{"compound": "Rb2KFeF5", "space_group": "P-421m", "method": "r2SCAN+U", "density [g cm⁻³]": 3.65, "energy relative to the most stable decomposition products [meV/atom]": 21}